First-principles data

## ZnPdRhFe (space group F4̄3m)
MACE-MPA-0 (machine-learned potential) results
formation energy from the elements: -0.3 eV per atom

## NaLiPb2S3 (space group Cm)
WC results
formation energy from the elements: -0.8 eV per atom

## Hg4Zn4SeSTe6 (space group P1)
PET-OMat-S+D3(BJ) (machine-learned potential) results
formation energy from the elements: -0.3 eV per atom

## Ta₂BaAs₂O₁₁ (space group R3̄m)
MACE-MPA-0+D3(BJ) (machine-learned potential) results
formation energy from the elements: -2.4 eV per atom

## Ag₂CuSc₃Se₆ (space group P3̄1m)
r2SCAN results
formation energy from the elements: -1.3 eV per atom

## Pb₃Se₂S (space group Cmcm)
HSE06 results
formation energy from the elements: -0.5 eV per atom

## NiBa₂Ge (space group R3m)
rev-vdW-DF2 results
remark: doubtful: it includes the strain energy of another functional's geometry
formation energy from the elements: -0.4 eV per atom

## Tl3AsSe3 (space group R3m)
MACE-MPA-0 (machine-learned potential) results
formation energy from the elements: -0.3 eV per atom

## AlCu₅Ni₆ (space group Immm)
r2SCAN results
formation energy from the elements: -0.1 eV per atom

## Ru₂WSi (space group P4/mmm)
PBEsol results
formation energy from the elements: -0.4 eV per atom

## CuPd₃Ba₃ (space group C2/m)
LDA results
remark: doubtful: it includes the strain energy of another functional's geometry
formation energy from the elements: -0.4 eV per atom

## Zn₂MgTe₃ (space group Cmc2₁)
BLYP results
remark: doubtful: it includes the strain energy of another functional's geometry
formation energy from the elements: -0.6 eV per atom

## Al₂ZnSeTe₃ (space group P1)
vdW-DF2 results
formation energy from the elements: -0.7 eV per atom

## CoMgK₂H₆ (space group P3̄m1)
r2SCAN+rVV10 results
formation energy from the elements: -0.3 eV per atom

## ZnAuMg₂Ba (space group I4mm)
MS1 results
remark: doubtful: it includes the strain energy of another functional's geometry
formation energy from the elements: -0.4 eV per atom

## LuLiTe₂ (space group R3̄m)
HSE06 results
formation energy from the elements: -1.5 eV per atom

## CdMgSSe (space group Pmn2₁)
SevenNet-l3i5 (machine-learned potential) results
formation energy from the elements: -1.0 eV per atom

## KIBr2 (space group R-3m)
HSE06 results
formation energy from the elements: -1.1 eV per atom

## Ba₄SeTe₃ (space group Cmmm)
PBEsol+D3(BJ) results
formation energy from the elements: -1.8 eV per atom

## Zn₃Cd₂S₂Se₃ (space group Imm2)
PBEsol results
formation energy from the elements: -0.7 eV per atom

## chalcopyrite lithium aluminum telluride
r2SCAN results
formation energy from the elements: -0.9 eV per atom

## Mn₂PAs (space group Pmn2₁)
LDA results
remark: doubtful: it includes the strain energy of another functional's geometry
formation energy from the elements: -0.5 eV per atom

## GeSe2 (space group P3121)
SevenNet-0 (machine-learned potential) results
formation energy from the elements: -0.2 eV per atom
expt.: GeSe2 (phase not stated): formation enthalpy = -93.2 kJ/mol (single crystal, 298.15 K, mean of two discrepant calorimetric methods, uncertainty 12 kJ/mol, fluorine combustion)

## Al₅CuPtCo (space group P4mm)
r2SCAN results
formation energy from the elements: -0.4 eV per atom